First-principles data

amorphous gallium-zinc oxide (2:1 Ga:Zn), Ga atom (neighbours O at 1.86, 1.91 and 1.92 Å; nearest metal Ga at 2.92 Å; 2.04 Å from the defect) with the most spin in its sphere at an O vacancy holding one H (charge 0; as H on metal; the missing O was bonded to 2 Ga and 1 Zn; nearest metals Ga at 1.8 Å, Ga at 2.0 Å, Zn at 2.4 Å, Ga at 3.6 Å and Ga at 3.6 Å)
functional: HSE06 on r2SCAN geometries
remark: a learned potential made the glass; it may ionize in a larger cell; this form is never the stable one in HSE06
net s spin on the atom (in its PAW sphere): 0.211 electrons
net p spin on the atom (in its PAW sphere): 0.117 electrons
net d spin on the atom (in its PAW sphere): 0.001 electrons

gas-phase dissociation MoCl4(thf)2⁺ → MoCl4(thf) + THF⁺, thf: tetrahydrofuran
functional: ωB97M-V//ωB97X-D3(BJ)
remark: not checked against measurements; far from the other functionals
dissociation energy at 0 K: 2.38 eV

bare anatase TiO2(101), F atom (bonded to Mo, and to Ti of the surface; one of 2 alike) of intact adsorbed MoF6, coverage 0.86 per nm²
functional: PBEsol ΔSCF on r2SCAN+rVV10 geometries
remark: not checked against measurements; at best metastable, as a reacted form is lower
core-level F 1s binding-energy shift (relative to F bonded to Mo in gaseous MoF6): -2.52 eV

AlN, Mg atom occupying an Al lattice site complexed with a Ti atom occupying an Al lattice site, net charge -1, electron spin 1/2, roughly Cs local symmetry
functional: PBEsol on HSE06 geometries
net spin on all the Al atoms: 0.10 electrons
net spin on all the Mg atoms: 0.01 electrons
net spin on all the N atoms: 0.11 electrons
net spin on all the Ti atoms: 0.79 electrons

cubic RuAl (Pm-3m), interstitial C paired with interstitial O, isostructural with CsCl, 108 atomic sites per supercell
functional: r2SCAN
remark: not checked against measurements
binding energy (of the most stable configuration found, positive if they attract): -0.011 eV

gas-phase ion-pair formation e⁻ + SeMe(SMe) → SeMe⁻ + SMe⁺ (rearranged) + e⁻
functional: PBE0-D3(BJ)//ωB97X-D3(BJ)
remark: not checked against measurements
thermochemical threshold energy at 0 K: 8.77 eV

bulk crystalline LaCl3 (P63/m), etch reaction LaCl3(s) + 2 Hdmae(g) → LaCl(dmae)2(g) + 2 HCl(g) (dmae = 2-dimethylaminoethoxide)
functional: HSE06-D3(BJ)//r2SCAN+rVV10
remark: only r2SCAN+rVV10 has a lab check's verdict
overall reaction energy per atom removed: 3.62 eV

hydrolysis of Si-O in the Si(OH)2-O linkage of the Si(OH)2O(SiH2O) ring (cluster model of strained SiO2) by water with NH3 assisting, in aqueous solution, 3 additional explicit H₂O, etchant at 1 mol L⁻¹, alternative pathway (associative) rather than the lowest found
functional: ωB97M-V/C-PCM//B3LYP-D4
remark: this method missed its lab check
Gibbs energy barrier at 25 °C (largest rise from the reactants or any minimum reached first): 30.8 kJ/mol

nitrided 4H-SiC(11-20)/SiO2 stack, O atom (bonded to 2 Si at 1.64 Å with an angle of 122°; 6.2 Å from the defect's centre; 3.8 Å into the amorphous SiO2 from the interface) at interstitial H (charge +1; 0.1 Å into the amorphous SiO2 from the interface) in a stack
functional: PBEsol ΔSCF on HSE06 geometries
remark: atoms' shifts narrowly missed their lab check; one small model of the interface
core-level O 1s binding-energy shift (relative to the mean line inside the amorphous SiO2 without the defect): 0.45 eV
initial-state part of the O 1s shift (relative to the mean line inside the amorphous SiO2 without the defect): 0.47 eV
final-state (screening) part of the O 1s shift (relative to the mean line inside the amorphous SiO2 without the defect): -0.02 eV

the reaction TaCl5* → TaCl4* + Cl* on Al-terminated Al3Ta(110) precovered with 4.3 I per nm², 1.4 nm² cell
functional: rev-vdW-DF2
remark: this method missed its lab check on clean surfaces' barriers; the layer rearranges into a higher form than its reference, and a lower one may exist; an adsorbed state may be short-lived
reverse activation barrier from the separately adsorbed products: 0.67 eV

S GB diffusion in fcc Ir (along the Σ3(111)[1-10] STGB)
functional: r2SCAN
remark: this method missed its lab check
migration barrier of the pair of substitutional S and a vacancy on Ir sites (along [1-10]): 2.27 eV
migration barrier of the pair of substitutional S and a vacancy on Ir sites (along [11-2]): 2.27 eV

amorphous In-Ga oxide (In:Ga = 1:2), O atom (neighbours Ga at 1.86 Å (which has 4 O), Ga at 1.87 Å (3 O), In at 2.27 Å (6 O); 2.2 Å from the defect) at an O vacancy (charge 0; the missing O was bonded to 1 In and 2 Ga; nearest metals Ga at 1.2 Å, In at 2.2 Å, Ga at 2.6 Å, Ga at 2.8 Å and Ga at 3.5 Å)
functional: r2SCAN
remark: such values missed their lab check; a learned potential made the glass
quadrupole coupling C_Q of ¹⁷O: 5.93 MHz
field-gradient asymmetry η: 0.34

cubic Y2O3, Bi atom occupying an Y lattice site, Y site, CN = 6 (O), d_avg = 2.28 Å, M = 1 μB (q = +1), 0 μB (q = 0)
functional: HSE06
remark: one charge is never the lowest (negative U); such values missed their lab check
relaxation energy (charge +1, from the geometry of charge 0): 0.98 eV
Huang Rhys factor (charge +1, from the geometry of charge 0): 17
effective phonon energy (charge +1, along the +1/0 configuration coordinate): 53 meV
relaxation energy (charge 0, from the geometry of charge +1): 1.08 eV
Huang Rhys factor (charge 0, from the geometry of charge +1): 19
effective phonon energy (charge 0, along the +1/0 configuration coordinate): 53 meV

Ru(0001) + 1/4 ML O (hcp hollows, 2×2), band of the umbrella of CH3 bonded to Ru (one mode per cell) at the reacting site after the step Pt(MeCp)Me3 → Pt(MeCp)Me2* + Me*, computational cell 1.0 nm² in area
functional: r2SCAN+rVV10
remark: not checked against measurements; the product may have lower forms
infrared intensity (per cell, field normal to the surface): 0.5 km/mol

monoclinic HfO2, Mg atom occupying a Hf lattice site complexed with Li at an interstitial site, charge -1, atom: Li with 5 O at 1.90 to 2.07 Å, 1 Mg at 2.30 Å and 1 Hf at 2.71 Å, part of the defect
functional: PBEsol ΔSCF on r2SCAN geometries
remark: such values missed their lab check, which had only other elements
core-level Li 1s binding-energy shift (relative to Li on Hf's site at charge -3): 0.42 eV

amorphous Al2O3 with an amorphous ZrO2 overlayer, Zr atom (bonded to 6 O at 1.94 to 2.37 Å; 2.1 Å from the defect's centre; 0.4 Å into the amorphous ZrO2 from the interface) at an O vacancy (charge +2; 0.5 Å into the amorphous Al2O3 from the interface) in a stack
functional: PBEsol ΔSCF on HSE06 geometries
remark: atoms' shifts narrowly missed their lab check; one small model of the interface; includes a wider rearrangement of the stack; not converged with the cell's size
core-level Zr 3d binding-energy shift (relative to the same atom without the defect): 0.35 eV
initial-state part of the Zr 3d shift (relative to the same atom without the defect): 0.41 eV

amorphous In-Ga-Zn-O (In:Ga:Zn = 3:2:1), In atom (bonded to 4 O at 2.07 to 2.11 Å), pristine structure from quench run 5
functional: r2SCAN
remark: such values missed their lab check, which had only other elements; a learned potential made the glass
quadrupole coupling C_Q of ¹¹⁵In: -274 MHz
field-gradient asymmetry η: 0.47

ZnSe, Bi atom occupying a Se lattice site
functional: HSE06
remark: a further charge may be stable; not checked against measurements
lowest stable charge: -1 e

InAlP2 (P-4m2) with 3.12% of the P sites occupied by Se (6.8×10²⁰ cm⁻³), atomically ordered alloy, neutral dopants on a regular lattice, r2SCAN cell of the dopant-free crystal, SOC off
functional: HSE06 on r2SCAN geometries
remark: this method missed its lab check
computed change in the band gap on doping (between the host-like band edges): -0.023 eV

Cl-Si(100)(2×1) with one Si-Cl bond on each dimer atom, one impact of a neutral 5 eV Cl atom, normal incidence, b = 1.91 Å and 0.14 Å to Si atoms at 1.2 Å and 2.5 Å below the top respectively, Ts = 0 K, depth counted from the highest atom of the host, positive below
functional: r2SCAN molecular dynamics
remark: one trajectory, not a mean
kinetic energy of the slab (at 299.7 fs): 2.00 eV

GaAs (F-43m), As vacancy at the Ga core of the perfect 60° dislocation, Burgers vector 1/2⟨110⟩, line along ⟨110⟩, glide plane (111), core structure: glide set, with a 5/7 ring and a single period, one defect per 16.0 Å of line
functional: r2SCAN
remark: this method missed its lab check in Si; includes the potential of a charged line, which depends on the cell
binding energy to the dislocation (positive if they attract, Fermi level at mid-gap, charge -1 at the core and +1 in the bulk): 2.02 eV
binding energy to the dislocation (positive if they attract, charge +1): 1.39 eV
binding energy to the dislocation (positive if they attract, charge -1): 2.20 eV

hexagonal TaN (P-62m), S at an interstitial site, lowest-energy site, S kicks out N and occupies its site, S coordinated by 5 Ta and 6 N, host N displaced off-lattice, S referenced to gas-phase S2
functional: r2SCAN
remark: not checked against measurements; the small cell strains the interstitial, raising its energy
solution energy (without zero-point energy): 3.85 eV
solution energy (with zero-point energy): 3.92 eV

quartz (SiO2) (P3221), F atom occupying an O lattice site complexed with an O-site vacancy, total spin moment of 0 μB in the +1 charge state and 1 μB in the 0 charge state
functional: HSE06 + one-dimensional multiphonon theory
remark: one vibration describes it poorly; from an extrapolated curve; near or past the s-wave limit, so it only shows fast capture; depends on where the coupling is taken; such values missed their lab check badly, and real capture can be far faster
direct multiphonon capture cross-section at 300 K (electron capture at charge +1): 5.2e-13 cm²
direct multiphonon capture cross-section at 150 K (electron capture at charge +1): 9.6e-13 cm²
direct multiphonon capture cross-section at 450 K (electron capture at charge +1): 3.7e-13 cm²
direct multiphonon capture coefficient at 300 K (electron capture at charge +1): 8.6e-06 cm³/s
activation energy of the capture cross-section near 300 K (electron capture at charge +1): -0.02 eV

V2AlC (P63/mmc), MAX-phase structure, in tension along [10-10], other stresses relaxed
functional: PBEsol
remark: not checked against measurements
engineering tensile strain at the peak stress: 25 %